First-principles data

Q: What does PET-MAD-S 1.6 (machine-learned potential) give for BaBi2 (space group P6/mmm)?
A: The atomic volume is 40.1 Å3/atom.